Calculated properties

Within harmonic transition-state theory on optB88-vdW//rev-vdW-DF2, the bond scission of adsorbed MoF<sub>5</sub> that gives MoF<sub>4</sub>* and F* on molybdenum (110) (remark: the same calculation in rev-vdW-DF2 missed its lab check on barriers; it probably has a faster way to split) is found to have a log10 of the forward rate constant in s⁻¹ at 200 °C of 11.3, a log10 of the forward rate constant in s⁻¹ at 300 °C of 11.5, a log10 of the forward rate constant in s⁻¹ at 400 °C of 11.6, a log10 of the reverse reaction rate per site in s⁻¹ at unit coverages and 300 °C of 5.7 and a log10 of the fraction of gas-phase collisions with the surface that lead to reaction at 300 °C of 0.0.
Within harmonic transition-state theory on RPBE//rev-vdW-DF2, Al(CH<sub>3</sub>CH(CH<sub>2</sub>)CH<sub>3</sub>)3Cl* + Rh(PF<sub>3</sub>)<sub>2</sub>* → Al(CH<sub>3</sub>CH(CH<sub>2</sub>)CH<sub>3</sub>)2Cl* + Rh(CH<sub>3</sub>CH(CH<sub>2</sub>)CH<sub>3</sub>)(PF<sub>3</sub>)<sub>2</sub>* on the Al/Rh-terminated RhAl(110) surface is found to have a log10 of the forward reaction rate per site in s⁻¹ at unit coverages and 200 °C of -3.5, a log10 of the forward reaction rate per site in s⁻¹ at unit coverages and 300 °C of -0.7 and a log10 of the forward reaction rate per site in s⁻¹ at unit coverages and 400 °C of 1.3.
Within harmonic transition-state theory on rev-vdW-DF2, the reaction (CH3)2NNH2* → CH3N(CH2)NH2* + H* on Ru(0001) precovered with 1.9 (EtCp) per nm² (1.59 nm² cell) (remark: this method missed its lab check on clean surfaces' barriers; may be too fast, as any rise to the separated fragments isn't counted) is found to have a log10 of the forward rate constant in s⁻¹ at 200 °C of 6.0, a log10 of the forward rate constant in s⁻¹ at 300 °C of 7.1 and a log10 of the forward rate constant in s⁻¹ at 400 °C of 7.9.
the reaction Rh(MeCp)(chd)* → Rh(cyclo[CH2CHCHCHCHCH])(MeCp)* + H* on Rh(211) (chd: 1,3-cyclohexadiene) was studied in harmonic transition-state theory on optB88-vdW//rev-vdW-DF2 (remark: the same calculation in rev-vdW-DF2 missed its lab check on barriers; DFT didn't follow the whole path), where its log10 of the forward rate constant in s⁻¹ at 200 °C equals 12.3, its log10 of the forward rate constant in s⁻¹ at 300 °C equals 12.4, its log10 of the forward rate constant in s⁻¹ at 400 °C equals 12.5 and its log10 of the fraction of gas-phase collisions with the surface that lead to reaction at 300 °C equals 0.0.
the bond scission of adsorbed NCCN that gives CCN* and N* on iridium (211) was studied in harmonic transition-state theory on optB88-vdW//rev-vdW-DF2 (remark: the same calculation in rev-vdW-DF2 missed its lab check on barriers), where its log10 of the forward rate constant in s⁻¹ at 200 °C equals 7.8, its log10 of the forward rate constant in s⁻¹ at 300 °C equals 8.7, its log10 of the forward rate constant in s⁻¹ at 400 °C equals 9.4 and its log10 of the reverse reaction rate per site in s⁻¹ at unit coverages and 300 °C equals 0.9.
Within harmonic transition-state theory on optB88-vdW//rev-vdW-DF2, the elementary step CH<sub>2</sub>NH* → CH<sub>2</sub>* + NH* on Si-terminated RhSi(011) in the MnP structure (b < a < c setting) (remark: the same calculation in rev-vdW-DF2 missed its lab check on barriers) is found to have a log10 of the forward rate constant in s⁻¹ at 200 °C of -1.2, a log10 of the forward rate constant in s⁻¹ at 300 °C of 1.5, a log10 of the forward rate constant in s⁻¹ at 400 °C of 3.3, a log10 of the reverse reaction rate per site in s⁻¹ at unit coverages and 300 °C of 5.9 and a log10 of the fraction of gas-phase collisions with the surface that lead to reaction at 300 °C of -4.1.
Within harmonic transition-state theory on r2SCAN+rVV10//rev-vdW-DF2, the reaction SiI2CH2CHCH2* → SiICH2CHCH2* + I* on Si-terminated IrSi(011) (axes b < a < c) (remark: the same calculation in rev-vdW-DF2 missed its lab check on barriers; the saddle has no imaginary mode on a rigid slab) is found to have a log10 of the forward rate constant in s⁻¹ at 200 °C of 11.3, a log10 of the forward rate constant in s⁻¹ at 300 °C of 11.5, a log10 of the forward rate constant in s⁻¹ at 400 °C of 11.6 and a log10 of the reverse reaction rate per site in s⁻¹ at unit coverages and 300 °C of 4.4.
Within harmonic transition-state theory on r2SCAN+rVV10//rev-vdW-DF2, the NH<sub>2</sub>(a) + O(a) → NH(a) + OH(a) step on a β-Mo<sub>2</sub>N(001) slab with both Mo and N in the terminating layer (remark: the same calculation in rev-vdW-DF2 missed its lab check on barriers) is found to have a log10 of the forward reaction rate per site in s⁻¹ at unit coverages and 200 °C of 2.9, a log10 of the forward reaction rate per site in s⁻¹ at unit coverages and 300 °C of 4.6, a log10 of the forward reaction rate per site in s⁻¹ at unit coverages and 400 °C of 5.9 and a log10 of the reverse reaction rate per site in s⁻¹ at unit coverages and 300 °C of 5.6.